Computed values

r2SCAN predicts that the (131) face of Pd₅Mg in Cmmm (top layer Pd5Mg, then Pd5Mg) has a shift of the outer Pd atoms toward the vacuum, relative to the slab midplane of -0.03 Å and a shift of the outer Mg atoms toward the vacuum, relative to the slab midplane of 0.01 Å. HSE06 gives the (111) face of sodium hexafluoroantimonate(V) (NaSbF₆) in Fm3̄m (top layer half a plane of Na, then 3 F, from the bulk band edges) an ionization potential (IP) of 11.78 eV. r2SCAN with HSE06 band edges predicts that a Sb dopant on a Ge site (SbGe) in GeSi₇ in P4̄3m (at the allowed chemical potentials that minimize its formation energy) has a ΔHf (EF = E_VBM + Eg/2) of 0.65 eV. r2SCAN predicts that the Mg-Ta pair (MgHf–TaHf) in m-hafnia has a metastable (0/1-) level relative to the valence band maximum of 0.16 eV. r2SCAN gives the (001) face of AgCu₇ in P4/mmm (top layer Ag, then Cu) a work function of 4.42 eV. r2SCAN predicts that the (001) face of Ir₂RhNb in P4/mmm (top layer NbRh, then 2 Ir and, on the other side, top layer 2 Ir, then NbRh) has a surface energy averaged over both terminations of 3.24 J m-2 and an average tensile surface stress (τ11 + τ22)/2 of 3.0 N/m. r2SCAN gives the (111) face of IrSr₂Si₃ in Fmmm (top layer 2 Si, then 2 Sr) an E_surf of 0.78 J m-2. HSE06 predicts that the (101̄) face of V₃BaO₈ in P2₁/m (top layer O, then V, O, 2 O and VO₂, from the bulk band edges) has an ionization potential (IP) of 8.16 eV. r2SCAN gives the (101̄0) face of Co₃W in P6̄m2 (top layer WCo, then 2 Co) a work function of 4.57 eV. r2SCAN+rVV10 predicts that NpCrSe₄ in P2/m has a net magnetic moment μ of 0.00 μB per atom. HSE06 predicts that Tiᵢ diffusion in silicon nitride (Si₃N₄) in P6₃/m (β-phase, q = +2, unpaired electrons: 2) has a migration barrier Em in the [0 0 1] direction of 0.70 eV. r2SCAN predicts that the (001) surface of TiV7O12 in P1 (ending in 2 O over 2 V and, on the other side, ending in 2 O over TiV) has a surface energy averaged over both terminations of 1.41 J m-2 and an average tensile surface stress (τ11 + τ22)/2 of 0.7 N/m.